Crystal & Symmetry & Theory & Density [g/cm³] & Energy above competing phases [meV/atom] & Cohesive energy [eV/atom] \\
\hline
Cr2OCl2 & C2/m & r2SCAN+rVV10 & 3.63 & 188 & 4.10 \\
monoclinic RbInTe$_{3}$ & P2$_{1}$/c & r2SCAN+rVV10 & 4.78 & 63 & 2.85 \\